DFT results

| crystal | space group | case | functional | remark | result |
|---|---|---|---|---|---|
| TiCrP | P6̄2m | As on the P site (As_P) (6-fold site), 11.1% As | r2SCAN+rVV10 | - | density of electronic states g(E) within roughly 0.4 eV on either side of the Fermi level 0.607 states/eV per atom |
| Sr₅Sb₂PO₁₂ | P1̄ | - | LDA | - | density of electronic states g(E) within roughly 0.4 eV on either side of the Fermi level 0.096 states/eV per atom |
| Ti3CN2 | P-3m1 | O substituting for N, 1 in 8 | SCAN | - | density of electronic states g(E) within roughly 0.4 eV on either side of the Fermi level 0.372 states/eV per atom |
| SrN₂ | I4/mmm | neutral N-site vacancy (V_N), 24-atom cell | PBE | - | density of electronic states g(E) within roughly 0.4 eV on either side of the Fermi level 0.544 states/eV per atom |
| Zr₃Ta₃Al₂C₄ | P3̄m1 | N on the C site (N_C) (site 2 of 2), 25% N | PBE | - | density of electronic states g(E) within roughly 0.4 eV on either side of the Fermi level 0.339 states/eV per atom |
| MgHf2Zr | Pmm2 | neutral Hf vacancy (site 3 of 4), 24-atom cell | PBE | - | density of electronic states g(E) within roughly 0.4 eV on either side of the Fermi level 1.078 states/eV per atom |
| TiSnTe4 | Imma | - | PBE | - | density of electronic states g(E) within roughly 0.4 eV on either side of the Fermi level 0.630 states/eV per atom |
| Ge₄SiC | P3m1 | neutral Si on the Ge site (Si_Ge) (site 3 of 4), 24-atom cell | PBEsol | - | density of electronic states g(E) within roughly 0.4 eV on either side of the Fermi level 0.118 states/eV per atom |
| HfZrTi₃MoN₆ | Cm | - | r2SCAN | - | density of electronic states g(E) within roughly 0.4 eV on either side of the Fermi level 0.396 states/eV per atom; mixing enthalpy with respect to Cm Hf₂Ti₃MoN₆ and Cm Zr₂Ti₃MoN₆ -0.539 meV/atom |
| Li2GaPTe | P4/mmm | Ge substituting for P, 1 in 5 | PBEsol | doubtful | density of electronic states g(E) within roughly 0.4 eV on either side of the Fermi level 0.241 states/eV per atom |
| HfZr2CN2 | P-3m1 | P substituting for C, 1 in 4 | r2SCAN | - | density of electronic states g(E) within roughly 0.4 eV on either side of the Fermi level 0.290 states/eV per atom |
| W₃Mo₄ | R3m | - | PBE | doubtful | density of electronic states g(E) within roughly 0.4 eV on either side of the Fermi level 0.563 states/eV per atom |